First-principles data

When Ba on Hf's site next to interstitial Li in monoclinic HfO2 (P21/c) (charge 0, spin 1/2, about C1 symmetry, nucleus: Hf with 7 O at 1.96 to 2.30 Å, 2.3 Å from the atom with the most spin) is calculated with PBEsol on HSE06 geometries (remark: this charge is never the stable one; the isotropic part lacks core polarization), the isotropic ¹⁷⁷Hf hyperfine coupling a is -12.7 MHz and the axial ¹⁷⁷Hf hyperfine coupling b (A∥ = a + 2b) is -0.46 MHz.